Calculated properties

HfTa2B4 in Immm by a learned potential, quasi-harmonic to first order, on a structure that the potential relaxed and DFT didn't → mean linear thermal expansion at 300 K by a learned potential 5.0 10⁻⁶/K, mean linear thermal expansion from 300 to 1000 K by a learned potential 6.3 10⁻⁶/K, mean Grüneisen parameter at 300 K by a learned potential 1.52, thermal pressure coefficient at 300 K by a learned potential 4.18 MPa/K, thermal expansion along a at 300 K by a learned potential 4.4 10⁻⁶/K, thermal expansion along b at 300 K by a learned potential 5.9 10⁻⁶/K
zircon (ZrSiO4) by a learned potential, quasi-harmonic to first order, on a structure that the potential relaxed and DFT didn't → mean linear thermal expansion at 300 K by a learned potential 2.5 10⁻⁶/K, mean linear thermal expansion from 300 to 1000 K by a learned potential 3.6 10⁻⁶/K, mean Grüneisen parameter at 300 K by a learned potential 0.68, thermal pressure coefficient at 300 K by a learned potential 1.70 MPa/K, thermal expansion along a at 300 K by a learned potential 1.7 10⁻⁶/K, thermal expansion along b at 300 K by a learned potential 1.7 10⁻⁶/K; vs experimental value: linear thermal expansion coefficient 4.5 10⁻⁶/K (zircon, 298 to 623 K), Grüneisen parameter 0.99 (zircon, from thermal expansion, bulk modulus and specific heat, from elastic constants), linear thermal expansion coefficient 3.7 10⁻⁶/K (single crystal, in the basal plane, average coefficient)
Heusler ScAu2Al by a learned potential, quasi-harmonic to first order, on a structure that the potential relaxed and DFT didn't → mean linear thermal expansion at 300 K by a learned potential 15.8 10⁻⁶/K, mean linear thermal expansion from 300 to 1000 K by a learned potential 16.3 10⁻⁶/K, mean Grüneisen parameter at 300 K by a learned potential 2.76, thermal pressure coefficient at 300 K by a learned potential 6.31 MPa/K, thermal expansion along a at 300 K by a learned potential 15.8 10⁻⁶/K, thermal expansion along b at 300 K by a learned potential 15.8 10⁻⁶/K
monoclinic Ni2Co(PO4)2 in P21 by a learned potential, quasi-harmonic to first order, on a structure that the potential relaxed and DFT didn't → mean linear thermal expansion at 300 K by a learned potential 7.7 10⁻⁶/K, mean linear thermal expansion from 300 to 1000 K by a learned potential 9.2 10⁻⁶/K, mean Grüneisen parameter at 300 K by a learned potential 0.97, thermal pressure coefficient at 300 K by a learned potential 2.48 MPa/K
monoclinic Mg(BF4)F in C2/c by a learned potential, quasi-harmonic to first order, on a structure that the potential relaxed and DFT didn't → mean linear thermal expansion at 300 K by a learned potential 24.9 10⁻⁶/K, mean Grüneisen parameter at 300 K by a learned potential 0.66, thermal pressure coefficient at 300 K by a learned potential 1.65 MPa/K
rhombohedral magnesium tin oxide (MgSnO3) in R3c by a learned potential, quasi-harmonic to first order, on a structure that the potential relaxed and DFT didn't → mean linear thermal expansion at 300 K by a learned potential 6.4 10⁻⁶/K, mean linear thermal expansion from 300 to 1000 K by a learned potential 8.2 10⁻⁶/K, mean Grüneisen parameter at 300 K by a learned potential 1.25, thermal pressure coefficient at 300 K by a learned potential 3.48 MPa/K, thermal expansion along a at 300 K by a learned potential 6.6 10⁻⁶/K, thermal expansion along b at 300 K by a learned potential 6.6 10⁻⁶/K
Mo2SbS2 in P21/m by a learned potential, quasi-harmonic to first order, on a structure that the potential relaxed and DFT didn't → mean linear thermal expansion at 300 K by a learned potential 6.9 10⁻⁶/K, mean linear thermal expansion from 300 to 1000 K by a learned potential 7.3 10⁻⁶/K, mean Grüneisen parameter at 300 K by a learned potential 0.99, thermal pressure coefficient at 300 K by a learned potential 1.94 MPa/K
spinel ZnIn2O4 in Fd-3m by a learned potential, quasi-harmonic to first order, on a structure that the potential relaxed and DFT didn't → mean linear thermal expansion at 300 K by a learned potential 5.8 10⁻⁶/K, mean linear thermal expansion from 300 to 1000 K by a learned potential 7.1 10⁻⁶/K, mean Grüneisen parameter at 300 K by a learned potential 1.07, thermal pressure coefficient at 300 K by a learned potential 2.79 MPa/K, thermal expansion along a at 300 K by a learned potential 5.8 10⁻⁶/K, thermal expansion along b at 300 K by a learned potential 5.8 10⁻⁶/K
delafossite AgGaO2 in R-3m by a learned potential, quasi-harmonic to first order, on a structure that the potential relaxed and DFT didn't → mean linear thermal expansion at 300 K by a learned potential 7.7 10⁻⁶/K, mean linear thermal expansion from 300 to 1000 K by a learned potential 9.1 10⁻⁶/K, mean Grüneisen parameter at 300 K by a learned potential 1.32, thermal pressure coefficient at 300 K by a learned potential 3.61 MPa/K, thermal expansion along a at 300 K by a learned potential 9.5 10⁻⁶/K, thermal expansion along b at 300 K by a learned potential 9.5 10⁻⁶/K
tetragonal Hf3GeO8 in I-42m by a learned potential, quasi-harmonic to first order, on a structure that the potential relaxed and DFT didn't → mean linear thermal expansion at 300 K by a learned potential 5.8 10⁻⁶/K, mean linear thermal expansion from 300 to 1000 K by a learned potential 7.0 10⁻⁶/K, mean Grüneisen parameter at 300 K by a learned potential 1.45, thermal pressure coefficient at 300 K by a learned potential 4.06 MPa/K, thermal expansion along a at 300 K by a learned potential 4.6 10⁻⁶/K, thermal expansion along b at 300 K by a learned potential 4.6 10⁻⁶/K
hexagonal LiSrPO4 in P61 by a learned potential, quasi-harmonic to first order, on a structure that the potential relaxed and DFT didn't → mean linear thermal expansion at 300 K by a learned potential 11.9 10⁻⁶/K, mean linear thermal expansion from 300 to 1000 K by a learned potential 13.8 10⁻⁶/K, mean Grüneisen parameter at 300 K by a learned potential 1.20, thermal pressure coefficient at 300 K by a learned potential 2.67 MPa/K, thermal expansion along a at 300 K by a learned potential 12.2 10⁻⁶/K, thermal expansion along b at 300 K by a learned potential 12.2 10⁻⁶/K
V4AlC3 MAX phase by a learned potential, quasi-harmonic to first order, on a structure that the potential relaxed and DFT didn't → mean linear thermal expansion at 300 K by a learned potential 6.2 10⁻⁶/K, mean linear thermal expansion from 300 to 1000 K by a learned potential 7.6 10⁻⁶/K, mean Grüneisen parameter at 300 K by a learned potential 1.43, thermal pressure coefficient at 300 K by a learned potential 4.04 MPa/K, thermal expansion along a at 300 K by a learned potential 6.3 10⁻⁶/K, thermal expansion along b at 300 K by a learned potential 6.3 10⁻⁶/K
tetragonal titanium tin oxide (TiSn2O6) in P42/mnm by a learned potential, quasi-harmonic to first order, on a structure that the potential relaxed and DFT didn't → mean linear thermal expansion at 300 K by a learned potential 3.8 10⁻⁶/K, mean linear thermal expansion from 300 to 1000 K by a learned potential 5.2 10⁻⁶/K, mean Grüneisen parameter at 300 K by a learned potential 0.94, thermal pressure coefficient at 300 K by a learned potential 2.52 MPa/K, thermal expansion along a at 300 K by a learned potential 3.4 10⁻⁶/K, thermal expansion along b at 300 K by a learned potential 3.4 10⁻⁶/K
orthorhombic rubidium copper oxide (RbCuO2) in Cmcm by a learned potential, quasi-harmonic to first order, on a structure that the potential relaxed and DFT didn't → mean linear thermal expansion at 300 K by a learned potential 19.6 10⁻⁶/K, mean Grüneisen parameter at 300 K by a learned potential 0.97, thermal pressure coefficient at 300 K by a learned potential 1.68 MPa/K, thermal expansion along a at 300 K by a learned potential 52.1 10⁻⁶/K, thermal expansion along b at 300 K by a learned potential 6.7 10⁻⁶/K, thermal expansion along c at 300 K by a learned potential 0.0 10⁻⁶/K
tetragonal Zn4SeS3 in I-42m by a learned potential, quasi-harmonic to first order, on a structure that the potential relaxed and DFT didn't → mean linear thermal expansion at 300 K by a learned potential 6.0 10⁻⁶/K, mean linear thermal expansion from 300 to 1000 K by a learned potential 6.8 10⁻⁶/K, mean Grüneisen parameter at 300 K by a learned potential 0.75, thermal pressure coefficient at 300 K by a learned potential 1.38 MPa/K, thermal expansion along a at 300 K by a learned potential 6.2 10⁻⁶/K, thermal expansion along b at 300 K by a learned potential 6.2 10⁻⁶/K
hexagonal YMnO3 in P63cm by a learned potential, quasi-harmonic to first order, on a structure that the potential relaxed and DFT didn't → mean linear thermal expansion at 300 K by a learned potential 7.8 10⁻⁶/K, mean linear thermal expansion from 300 to 1000 K by a learned potential 9.2 10⁻⁶/K, mean Grüneisen parameter at 300 K by a learned potential 1.48, thermal pressure coefficient at 300 K by a learned potential 3.86 MPa/K, thermal expansion along a at 300 K by a learned potential 11.3 10⁻⁶/K, thermal expansion along b at 300 K by a learned potential 11.3 10⁻⁶/K
α-B2O3 by a learned potential, quasi-harmonic to first order, on a structure that the potential relaxed and DFT didn't → mean linear thermal expansion at 300 K by a learned potential 12.7 10⁻⁶/K, mean Grüneisen parameter at 300 K by a learned potential 0.78, thermal pressure coefficient at 300 K by a learned potential 1.78 MPa/K, thermal expansion along a at 300 K by a learned potential 3.6 10⁻⁶/K, thermal expansion along b at 300 K by a learned potential 3.6 10⁻⁶/K, thermal expansion along c at 300 K by a learned potential 30.8 10⁻⁶/K; vs experimental value: B2O3 (amorphous): linear thermal expansion coefficient 15.2 10⁻⁶/K, Grüneisen parameter 0.35 (293 K), linear thermal expansion coefficient 14.4 10⁻⁶/K, linear thermal expansion coefficient 15.4 10⁻⁶/K